At the HSE06 hybrid DFT level, oxygen interstitial near the heterointerface of an amorphous HfO₂ film on amorphous SiO₂ (1.0 Å into amorphous HfO₂ from interface 2, bonded to 2 Hf + 1 O at charge +2 and to 2 Hf + 1 Si at charge -2) (remark: one site in one model; the defect moves or rebonds away from this site) shows an integrated spin density in charge state -2 of 0.00 μB, an O–Si bond length, the shortest bond of the O atom, in charge state -2 of 1.638 Å and an IAO partial charge on O (charge state -2) of -0.88 e. At the HSE06//r2SCAN+rVV10 level, the reaction O(surface) + 1/2 S2(g) → S(surface) + 1/2 O2(g) on initially bare tetragonal SrTiO3(001), SrO-ended, after replacing 9.9 O per nm² by S (1.21 nm² surface cell) (remark: not checked against measurements; the slab may be too thin; this coverage is unstable against its neighbours, or a lower structure was missed) shows an average ΔE of reaction over the coverage range from zero to the present coverage of 1.76 eV. According to RPBE//r2SCAN+rVV10, the etch step (*C)2(*CH)CH + HF(g) → (*C)2CHF + *CH2 (HF breaking the C-C dimer bond) on C(100)-(2×1):H diamond with one H per dimer C (1.01 nm² surface cell) (remark: not checked against measurements) has an energy change on adsorption of the intact reactant (negative if bound) of 0.03 eV and a reaction energy from separated reactants to product of 2.09 eV. According to r2SCAN meta-GGA, a pair made of substitutional P on the Se site and substitutional O on the Se site in 2H-WSe₂ (2H polytype, at the measured lattice, charge 0, C1 symmetry, local vibrational mode: the highest of 7) has a vibrational frequency in the harmonic approximation of 524 cm^-1 and a harmonic LVM frequency with the defect's ¹⁶O replaced by ¹⁸O of 496 cm^-1. At the HSE06 hybrid DFT level, a pair made of the H interstitial and substitutional Cu on the Zn site in ZnO (M_tot = 1 μ_B at q = +1, M_tot = 0 μ_B at q = 0) shows a total mass-weighted distortion ΔQ (+1/0) of 2.77 amu^½ Å and a largest atom displacement on changing charge state, +1/0 of 0.26 Å. At the RPBE-D3//r2SCAN+rVV10 level, SiH₂I₂ at the clean hexagonal La₂O₃(0001) surface (coverage 0.83 per nm², reacted: split into SiH2I (on La and O) and I (on La), 1 I-Si bond opened) (remark: not checked against measurements; other products may be lower) shows an adsorption energy of the reacted state relative to the gas-phase molecule (negative if exothermic) of -2.26 eV. According to LDA on r2SCAN+rVV10 geometries, a freestanding Hf₀.₅Zr₀.₅O₂ membrane with (010) faces and 6 cation layers, derived from the polar oIII polymorph (Pca2_1) (P_s along c, interleaved Hf and Zr atomic layers, double-sided HCl adsorption, 1 per side per 27 Å² cell) (remark: not checked against measurements; the bare film is only metastable) has a ΔE_ads per HCl vs. the bare slab (exothermic if negative) of -2.343 eV. According to RPBE ΔSCF on r2SCAN+rVV10 geometries, a surface Cu atom (bonded to 8 Cu, and to O of the adsorbate; 0.1 Å above the adsorbate-free surface's top heavy atom) beside intact adsorbed acetic acid on clean Cu(100) (at a coverage of 0.99/nm²) has a Cu 2p3/2 core-level binding energy relative to E_F (calibrated against one experimental peak) of 932.38 eV and a Cu 2p3/2 binding energy shift relative to the substrate peak of -0.43 eV. At the DD-PBE0 on HSE06 geometries level, Ca on Y's site next to N on O's site in cubic Y2O3 [Ia-3] (charge -1, spin 1/2, on the Y site with 6 O at a mean 2.28 Å, about C1 symmetry, nucleus: O with 3 Y at 2.23 to 2.29 Å and 1 Ca at 2.31 Å, 3.03 Å from the atom with the most spin) shows a ¹⁷O isotropic hyperfine coupling constant of -4.22 MHz, an anisotropic ¹⁷O hyperfine coupling constant b (A∥ = a + 2b) of -2.73 MHz, an electric quadrupole interaction constant eQV_zz/h of O-17 of -0.41 MHz and a spin density integrated over the atom's Voronoi cell of 0.015 electrons. According to rev-vdW-DF2, the reaction H2O2* → OOH* + H* on Mo(110) precovered with 1.7 C6H6 per nm² (1.75 nm² cell) (remark: this method missed its lab check on clean surfaces' barriers; only an estimate, as no saddle converged; a reactant or product has no intact minimum; the clean surface's cell may differ in width; the clean surface's value is doubtful) has a change in transition-state energy from the clean surface, with both energies relative to the gas of 0.15 eV. At the level of a mean-field microkinetic model on rev-vdW-DF2 (worse than guessing on published processes), thermal ALD of ZrSi2 on Si-terminated ZrSi2(021) (axes c < a < b) from Zr(N(CH3)2)3Cp, then SiH3Cl (doses: 10 Pa for 2 s then 100 Pa for 10 s, with 5 s purges) (remark: this model missed its lab check; the model has no sink for the precursor's carbon, so any that stays limits growth; no growth of ZrSi2, with solid ZrN favoured; that may be false, as this functional puts deposition too far uphill) shows a net Si loading per cycle at T = 100 °C of 0.00 atoms/nm² and a net Zr loading per cycle at T = 100 °C of 0.00 atoms/nm². At the HSE06 ΔSCF level, an O atom (bonded to 4 La at 2.30 to 3.02 Å; 2.8 Å from the defect's centre; 3.0 Å into the amorphous La2O3 from the interface) at an O vacancy (charge 0; 3.5 Å into the amorphous La2O3 from the interface) in a stack of amorphous HfO₂ capped with amorphous La₂O₃ (remark: atoms' shifts narrowly missed their lab check; one small model of the interface; includes a wider rearrangement of the stack; atoms move off their sites; the atoms were relaxed in a higher electronic state) shows a XPS binding-energy shift of O 1s from the same atom's defect-free value of -0.32 eV.